Computed values

- bismuth telluroiodide (BiTeI), two-dimensional crystal, under an in-plane biaxial strain of -0.75%: r2SCAN computed band gap 1.87 eV
- Mg4GeSiO8 [No. 156]: HSE06@PBE computed band gap 5.91 eV
- zirconium tetrachloride (ZrCl4) [No. 13], strained +1.2% in shear between [001] and [010]: HSE06 computed band gap 4.84 eV
- AlLa3O6 [No. 156]: HSE06@PBE computed band gap 3.81 eV
- SnGeBi2Te5 [No. 160], strained +4.5% in shear between [1-100] and [0001]: AM05 (remark: doubtful: the k-points may have missed a band edge, or a crossing of bands) computed band gap 0.19 eV
- Na6SiWO8 [No. 3]: PBEsol computed band gap 3.06 eV
- AlAgSeTe [No. 9], (001)-plane biaxial strain: -2.4%: revPBE+D3(BJ) computed band gap 1.15 eV
- CdHgSe2 [P-4m2]: r2SCAN (remark: doubtful: the gap is so narrow that the bands may be crossed or inverted) computed band gap 0.13 eV
- indium tantalate (InTaO4) [No. 65]: GW (G0W0@PBE) computed band gap 3.81 eV
- ordered Ga0.5Al0.5As [No. 26]: PBEsol computed band gap 0.97 eV
- ScInO3 [No. 194]: GW (G0W0@PBE) computed band gap 3.32 eV
- Pt2SSe2Te [No. 6]: PBE computed band gap 0.00 eV